{"compound": "gaseous C2N2", "system": "name: cyanogen", "method": "r2SCAN-D4//ωB97X-D3(BJ)", "remark": "not checked against measurements", "vertical detachment energy of the anion [eV]": 0.94}
{"compound": "gaseous TaCl(NH2)", "system": "name: amidochlorotantalum", "method": "ωB97M-V//ωB97X-D3(BJ)", "remark": "not checked against measurements; a ground state's spin is unsure", "vertical detachment energy of the anion [eV]": 1.29}